PtAu (R-3m)
functional: r2SCAN+rVV10
crystallographic density Dx: 20.25 g/cc
decomposition energy (negative if stable): 23 meV/atom
cohesive energy of the solid: 4.94 eV/atom
total density of states (TDOS) at EF: 0.47 per eV per atom

CoGa₂Al₆ (#189)
functional: DFT (r2SCAN)
photon-energy span of the hyperbolic band: 0.00 eV
chroma: 4
lightness index L*: 86
a* (CIE 1976 L*a*b*): 2
yellowness (b*): -3
lowest plasma energy Ep over electric-field directions: 4.66 eV

palladium(II) selenide (PdSe) (#131)
functional: DFT (r2SCAN)
G: 14 GPa
E: 39 GPa

HgCd₂Zn₂Se₅ (#119)
functional: DFT (r2SCAN)
crystallographic density Dx: 5.99 g/cc
decomposition energy (negative if stable): 19 meV/atom
cohesive energy of the solid: 2.50 eV/atom

Zn4TeSe3 (I-42m), temperature: 300
functional: r2SCAN+rVV10
r2SCAN BTE lattice thermal conductivity along c at 300 K: 12.96 W m⁻¹ K⁻¹

K₄CdO₃ (#9)
functional: DFT (r2SCAN)
net magnetization: 0.00 Bohr magnetons per atom

K2Zr2O5 (Pnna)
functional: DD-RSH-CAM with spin-orbit coupling
computed minimum direct energy gap less the fundamental gap with the dielectric-dependent range-separated hybrid DD-RSH-CAM: 0.01 eV

Bi₂TeS₂ (#160)
functional: r2SCAN+rVV10
volume per atom: 28.8 Å³/atom

AgZn₂BO₄ (#121)
functional: HSE06 with spin-orbit coupling where it matters, averaged at 300 K, over all directions
average effective mass of holes with the HSE06 hybrid functional: 1.45 mₑ

Li3TbP2 (P-3m1), (0001) surface
functional: DFT (r2SCAN)
specific surface energy: 0.64 J m-2

Ag₂CdSnSe₃S (#7), temperature: 300
functional: r2SCAN+rVV10
r2SCAN BTE lattice thermal conductivity along c at 300 K: 0.43 W m⁻¹ K⁻¹

CdAs2 (I4122)
functional: DFT (r2SCAN)
volume per atom: 25.4 Å³/atom